DFT results

r²SCAN run on amorphous-phase Ga2O3, Ga atom (bonded to 4 O; 3.04 Å from the defect) at an O vacancy (charge +2; the missing O was bonded to 3 Ga; nearest metals Ga at 2.3 Å, Ga at 2.4 Å, Ga at 2.7 Å, Ga at 3.0 Å and Ga at 3.3 Å) (remark: such values missed their lab check; a learned potential made the glass) finished: gallium-71 quadrupolar coupling C_Q = 29.1 MHz, EFG tensor asymmetry = 0.39
r²SCAN run on gallium zinc oxide (amorphous, 1 Ga per 1 Zn), Ga atom (bonded to 4 O; 3.16 Å from the defect) at an O vacancy holding one H (charge -1; as H on metal; the missing O was bonded to 2 Ga and 2 Zn; nearest metals Ga at 1.5 Å, Ga at 1.6 Å, Zn at 1.9 Å, Zn at 2.4 Å and Zn at 2.9 Å) (remark: such values missed their lab check; a learned potential made the glass; metals trap two of the electrons, and in HSE06 such forms are almost never as stable as charge +1) finished: gallium-71 quadrupolar coupling C_Q = 21.8 MHz, EFG tensor asymmetry = 0.26
LAK on r²SCAN geometries run on amorphous indium gallium zinc oxide with an atomic ratio of In:Ga:Zn = 2:1:1, Ga atom (bonded to 4 O; 2.33 Å from the defect) at interstitial H (charge -1; as a hydroxyl; nearest metals Ga at 2.3 Å, Zn at 2.5 Å, In at 2.7 Å, In at 2.8 Å and Zn at 2.8 Å) (remark: such values missed their lab check; a learned potential made the glass; it may ionize in a larger cell; metals trap two of the electrons, and in HSE06 such forms are almost never as stable as charge +1; includes a lasting rearrangement of the glass) finished: gallium-71 quadrupolar coupling C_Q = 22.8 MHz
HSE06 on r²SCAN geometries run on amorphous indium gallium zinc oxide with an atomic ratio of In:Ga:Zn = 3:1:1, Ga atom (bonded to 4 O; 2.93 Å from the defect) at an O vacancy holding two H (charge +2; as one H on metal and a hydroxyl; the missing O was bonded to 2 In and 2 Zn; nearest metals In at 2.0 Å, Zn at 2.2 Å, In at 2.4 Å, Zn at 2.7 Å and Zn at 3.1 Å) (remark: such values missed their lab check; a learned potential made the glass) finished: gallium-71 quadrupolar coupling C_Q = 23.0 MHz
LAK on r²SCAN geometries run on amorphous Ga-Zn oxide (Ga:Zn = 2:1), Ga atom (bonded to 4 O at 1.81 to 1.92 Å), defect-free, quenched sample 2 (remark: such values missed their lab check; a learned potential made the glass) finished: gallium-71 quadrupolar coupling C_Q = 11.5 MHz
r²SCAN with semicore states run on low-density a-InGaZnO4 (ρ = 5.24 g/cm³), Ga atom (bonded to 4 O at 1.81 to 1.85 Å), quenched structure 1, no defects (remark: such values missed their lab check; a learned potential made the glass) finished: gallium-71 quadrupolar coupling C_Q = 15.0 MHz
HSE06 on r²SCAN geometries run on indium gallium oxide (amorphous, 1 In per 2 Ga), Ga atom (bonded to 4 O; to 5 O without the defect; 1.79 Å from the defect) at an O vacancy (charge +2; the missing O was bonded to 1 In and 2 Ga; nearest metals Ga at 1.8 Å, Ga at 2.2 Å, In at 2.7 Å, Ga at 3.5 Å and Ga at 3.5 Å) (remark: such values missed their lab check; a learned potential made the glass; includes a lasting rearrangement of the glass) finished: gallium-71 quadrupolar coupling C_Q = 17.7 MHz
LAK on r²SCAN geometries run on amorphous indium gallium zinc oxide with an atomic ratio of In:Ga:Zn = 2:1:2, Ga atom (bonded to 4 O; 3.19 Å from the defect) at interstitial H (charge -1; as H on metal; nearest metals Ga at 1.6 Å, Ga at 2.1 Å, Zn at 2.9 Å, Ga at 3.2 Å and Ga at 3.2 Å) (remark: such values missed their lab check; a learned potential made the glass; usually not the lowest form at this charge; the sign means little, as η is near 1) finished: gallium-71 quadrupolar coupling C_Q = 9.6 MHz
r²SCAN run on amorphous indium gallium zinc oxide with an atomic ratio of In:Ga:Zn = 4:2:3, Ga atom (bonded to 4 O at 1.79 to 1.88 Å), quenched structure 2, no defects (remark: such values missed their lab check; a learned potential made the glass) finished: gallium-71 quadrupolar coupling C_Q = -18.9 MHz, EFG tensor asymmetry = 0.72
LAK on r²SCAN geometries run on amorphous indium gallium zinc oxide with an atomic ratio of In:Ga:Zn = 1:3:6, Ga atom (bonded to 4 O; 2.78 Å from the defect) at an O vacancy (charge +2; the missing O was bonded to 1 Ga and 2 Zn; nearest metals Zn at 1.9 Å, Ga at 2.4 Å, Zn at 2.5 Å, Ga at 2.8 Å and Zn at 3.6 Å) (remark: such values missed their lab check; a learned potential made the glass) finished: gallium-71 quadrupolar coupling C_Q = 10.7 MHz
LAK on r²SCAN geometries run on amorphous indium gallium zinc oxide with an atomic ratio of In:Ga:Zn = 3:1:2, Ga atom (bonded to 5 O; to 4 O without the defect; 3.03 Å from the defect) at an O vacancy holding two H (charge 0; as two H on metals; the missing O was bonded to 2 In, 1 Ga and 1 Zn; nearest metals In at 2.1 Å, In at 2.1 Å, Ga at 2.3 Å, Zn at 2.8 Å and Ga at 3.3 Å) (remark: such values missed their lab check; a learned potential made the glass; includes a lasting rearrangement of the glass) finished: gallium-71 quadrupolar coupling C_Q = 22.6 MHz
r²SCAN run on amorphous indium gallium zinc oxide with an atomic ratio of In:Ga:Zn = 1:3:2, Ga atom (bonded to 5 O; to 4 O without the defect; 3.58 Å from the defect) at an O vacancy (charge +2; the missing O was bonded to 2 In, 1 Ga and 1 Zn; nearest metals Ga at 2.1 Å, In at 2.3 Å, Zn at 2.5 Å, In at 2.7 Å and Ga at 3.6 Å) (remark: such values missed their lab check; a learned potential made the glass; includes a lasting rearrangement of the glass) finished: gallium-71 quadrupolar coupling C_Q = -18.7 MHz, EFG tensor asymmetry = 0.45
HSE06 on r²SCAN geometries run on amorphous indium gallium zinc oxide with an atomic ratio of In:Ga:Zn = 2:2:1, Ga atom (bonded to 5 O; 2.97 Å from the defect) at interstitial H (charge -1; as H on metal; nearest metals In at 2.0 Å, Ga at 2.1 Å, In at 2.2 Å, Ga at 2.6 Å and Ga at 3.0 Å) (remark: such values missed their lab check; a learned potential made the glass; usually not the lowest form at this charge; the sign means little, as η is near 1) finished: gallium-71 quadrupolar coupling C_Q = -7.1 MHz
r²SCAN with semicore states run on indium gallium oxide (amorphous, 3 In per 1 Ga), Ga atom (bonded to 5 O at 1.84 to 2.07 Å), quenched structure 2, no defects (remark: such values missed their lab check; a learned potential made the glass) finished: gallium-71 quadrupolar coupling C_Q = -16.2 MHz
r²SCAN run on indium gallium oxide (amorphous, 2 In per 1 Ga), Ga atom (bonded to 5 O; 3.81 Å from the defect) at an O vacancy holding one H (charge +1; as H on metal; the missing O was bonded to 2 In and 1 Ga; nearest metals Ga at 1.9 Å, In at 2.0 Å, In at 2.1 Å, Ga at 3.4 Å and In at 3.6 Å) (remark: such values missed their lab check; a learned potential made the glass) finished: gallium-71 quadrupolar coupling C_Q = 18.4 MHz, EFG tensor asymmetry = 0.35
r²SCAN run on indium gallium oxide (amorphous, 1 In per 5 Ga), Ga atom (bonded to 4 O; to 5 O without the defect; 3.12 Å from the defect) at interstitial H (charge -1; as a hydroxyl; nearest metals Ga at 2.5 Å, In at 2.6 Å, Ga at 2.7 Å, Ga at 3.0 Å and Ga at 3.1 Å) (remark: such values missed their lab check; a learned potential made the glass; metals trap two of the electrons, and in HSE06 such forms are almost never as stable as charge +1; the sign means little, as η is near 1) finished: gallium-71 quadrupolar coupling C_Q = -25.0 MHz, EFG tensor asymmetry = 0.98